compound, symmetry, system, functional, surface energy per unit area [J/m2]
AlCu(112̄0) surface, "R3̄m, no. 166", 5.6 Å film, vdW-DF, 1.10